At the r²SCAN level, a neutral Zn vacancy (site 3 of 3) in MgCd2Zn3Te6 [Pmm2] (24-atom cell, from the pure elements) shows an E_form of 2.91 eV.
According to PET-OMat-S (machine-learned potential), a (001)-oriented surface of TiNi4P2 [P42/mnm, no. 136] (d_slab = 8.8 Å) has a γ_surf of 1.90 J m-2.
At the rev-vdW-DF2 level, a (001)-oriented surface of Au4Cu [I4/mmm, no. 139] (d_slab = 9.7 Å) (remark: doubtful: it includes the strain energy of another functional's geometry) shows a γ_surf of 1.19 J m-2. In experiments on Cu0.2Au0.8 (alloy), the mean surface energy is 1.14 J/m² (1123 K).
According to r2SCAN+rVV10, a (101)-oriented surface of Ta4VMn5 [P4/mmm, no. 123] (d_slab = 5.9 Å) has a γ_surf of 4.07 J m-2.
According to vdW-DF-cx, Si substituting for B (Si_B) in CdB2GeO6 [R-3, no. 148] (1/8 substitution) (remark: doubtful: it includes the strain energy of another functional's geometry) has a substitution energy E_sub of 1.74 eV.
According to r²SCAN, Ta3Nb2VN3 [Cm, no. 8] has an electronic DOS in a window of about ±0.4 eV centered on the Fermi energy of 0.428 states/eV per atom and an energy of mixing ΔE_mix (reference states: TaNbN and TaVN, both in space group Cm) of 9.336 meV per atom.
According to optPBE-vdW, C substituting for O (C_O) in scheelite-type zirconium(IV) silicate (1/16 substitution) (remark: doubtful: it includes the strain energy of another functional's geometry) has a substitution energy E_sub of 8.46 eV.
At the r²SCAN level, Br substituting for Te (Br_Te) in ordered CdS0.6Te0.4 [Cm, no. 8] (1/6 substitution) shows a substitution energy E_sub of 0.27 eV.